{"compound": "ordered GaSe0.5S0.5", "space_group": "P63mc", "system": "two-dimensional (2D) nanosheet, thickness 1 layer", "method": "r²SCAN+D3(BJ)", "CBM effective mass [mₑ]": 0.46}
{"compound": "ScSbSe2Te", "space_group": "R3m", "method": "PBE+D3(BJ)", "CBM effective mass [mₑ]": 0.56}